{"compound": "Y2La2TeSe3At4", "space_group": "Cm", "method": "SCAN+rVV10", "theoretical band gap [eV]": 2.09}
{"compound": "MgCaSe2", "space_group": "R-3m", "method": "vdW-DF-C09", "theoretical band gap [eV]": 2.62}
{"compound": "Ag2CdSiSe4", "space_group": "I-42m", "system": "-0.5% uniaxial strain along [001]", "method": "GGA-PBEsol", "theoretical band gap [eV]": 0.31}
{"compound": "rutile (titanium dioxide)", "method": "HSE06 hybrid DFT", "theoretical band gap [eV]": 3.44, "measured": "band gap 3.0 eV (rutile)"}
{"compound": "RhNaS2", "space_group": "R-3m", "method": "HSE06 hybrid DFT", "theoretical band gap [eV]": 2.12}
{"compound": "AlLu3", "space_group": "Pm-3m", "system": "same cell size and shape as La3Al", "method": "GGA-PBEsol", "theoretical band gap [eV]": 0.00}
{"compound": "Mg2STe", "space_group": "I-42d", "method": "N12-SX", "theoretical band gap [eV]": 3.60}
{"compound": "LaTe2 (lanthanum ditelluride)", "space_group": "C2/m", "method": "HSE06 hybrid DFT", "theoretical band gap [eV]": 1.00}
{"compound": "Cd3S2Te", "space_group": "P3m1", "method": "PBEsol+D3(BJ)", "theoretical band gap [eV]": 0.00}
{"compound": "Ga2B4As3Sb3", "space_group": "P3m1", "system": "-1% (0001) biaxial strain", "method": "HSE06 hybrid DFT", "theoretical band gap [eV]": 0.97}
{"compound": "SnCaSe2", "space_group": "P4/mmm", "method": "OFR2", "theoretical band gap [eV]": 0.00}
{"compound": "Y5Si2O12", "space_group": "C2/m", "method": "GGA-PBEsol", "theoretical band gap [eV]": 0.00}
{"compound": "As4Te3SeCl4", "space_group": "P1", "method": "HSE06+D3(BJ)", "theoretical band gap [eV]": 1.13}
{"compound": "Cu2CaSiS4", "space_group": "I-42m", "method": "HLE16", "theoretical band gap [eV]": 2.80}
{"compound": "RbK2OCl", "space_group": "P4/mbm", "method": "RS-DDH", "theoretical band gap [eV]": 3.47}
{"compound": "ilmenite-type calcium metaplumbate", "method": "HSE06 hybrid DFT", "theoretical band gap [eV]": 2.95}
{"compound": "CdN6", "space_group": "C2", "system": "pressure: 5 GPa", "method": "rVV10", "theoretical band gap [eV]": 1.69}
{"compound": "Cs2PoBr2Cl4", "space_group": "I4/mmm", "method": "HSE06 hybrid DFT", "theoretical band gap [eV]": 3.63}
{"compound": "Zr2IClBr4", "space_group": "Pm", "method": "rev-vdW-DF2", "theoretical band gap [eV]": 0.00}
{"compound": "IBr (iodine monobromide)", "space_group": "P2_1/c", "method": "PBEsol+D3", "theoretical band gap [eV]": 0.99}
{"compound": "SiGe4C", "space_group": "P3m1", "method": "AM05+SOC", "theoretical band gap [eV]": 0.00}
{"compound": "Li3SbS4 (lithium thioantimonate)", "space_group": "P-43m", "method": "HSE06 hybrid DFT", "theoretical band gap [eV]": 2.36}
{"compound": "SnSc", "space_group": "Cmcm", "method": "HSEsol", "theoretical band gap [eV]": 0.00}
{"compound": "Mo3WSe7Te", "space_group": "P3m1", "system": "pressure: 4.5 GPa", "method": "r2SCAN+D3(BJ)", "theoretical band gap [eV]": 0.56}